First-principles data

According to transition-state theory on rev-vdW-DF2//r2SCAN+rVV10, the reaction HfCp(NMe2)3 → Hf(C5H5)(NMe2)2* + NMe2* (HfCp(NMe2)3 = (cyclopentadienyl)tris(dimethylamido)hafnium) at a full inhibitor layer of butanal (bound by butanal → C4H7O* + ½ H2; 3.8 per nm²), less one molecule per cell, on clean ruthenium (0001) surface (1.57 nm² periodic slab, gas held at 10 Pa) (remark: not checked against measurements; from a constrained structure, not a true saddle; the inhibitors move aside, over an unknown barrier; the top may be a constrained point on the way into the layer; with estimated vibrations) has a log10 of the rate constant from the adsorbed state in s⁻¹ at 250 °C of -2.2.

According to transition-state theory on rev-vdW-DF2//r2SCAN+rVV10, the reaction Hf(NMe2)4 → Hf(NMe2)3* + NMe2* (Hf(NMe2)4 = tetrakis(dimethylamido)hafnium) at a full inhibitor layer of hexafluoroacetylacetone (enol) (bound by Hhfac → C5HO2F6* + ½ H2; 2.7 per nm²), less one molecule per cell, on bare Cu(111) (1.48 nm² cell, gas at 10 Pa) (remark: not checked against measurements; the inhibitors move aside, over an unknown barrier; with estimated vibrations) has a log10 of the rate constant from the adsorbed state in s⁻¹ at 250 °C of -8.4.

At the transition-state theory on HSE06-D3(BJ)//r2SCAN+rVV10 level, the reaction O-[C4H12NSi]* + TiCl4 → O-TiCl3* + [C4H12NSi]Cl* at a full inhibitor layer of bis(dimethylamino)dimethylsilane (bound by SiMe2(NMe2)2 + H* → SiC4H12N* + C2H7N; 2.0 per nm²) on OH-terminated amorphous TiO2 (4.1 OH nm⁻²) (1.46 nm² periodic slab, gas held at 10 Pa) (remark: not checked against measurements; one patch of a glass that a learned potential made; with estimated vibrations) shows a log10 of the rate constant from the adsorbed state in s⁻¹ at 250 °C of 3.1.

According to transition-state theory on ωB97M-V//r2SCAN+rVV10, the reaction OH* + BuSH → SBu* + H2O (BuSH = butanethiol) on a-Si2N2O (NH2: 1.7 nm⁻², OH: 3.4 nm⁻², NH: 3.4 nm⁻²) (1.18 nm² periodic slab, gas held at 10 Pa) (remark: r2SCAN+rVV10 missed its lab check on sticking probabilities; its edge-sharing tetrahedra may be unusually reactive; one patch of a glass that a learned potential made; the slab has a lower form; with estimated vibrations) has a log10 of the rate constant from the adsorbed state in s⁻¹ at 250 °C of -4.5.